- isolated Pb atom on suspended single-layer h-BN containing a hexavacancy whose 6 edge atoms are each passivated by one H, transition state for permeation through the layer: r2SCAN+rVV10 shortest Pb-B distance 2.70 Å, sheet deformation energy 1.47 eV
- pristine NiSi(010) in the Pnma setting with b as the smallest lattice parameter, O atom (bonded to H and C, and to Ni of the surface) of intact adsorbed HCOOH, coverage 0.89 × 10¹⁴ cm⁻²: RPBE ΔSCF on r2SCAN+rVV10 geometries (remark: not checked against measurements; the thin slab distorts; the surface is metastable, as it has a lower form) XPS chemical shift of O 1s vs. O bonded to H and C in the free HCOOH molecule, corrected by adding the adsorbate-free surface's work function -3.27 eV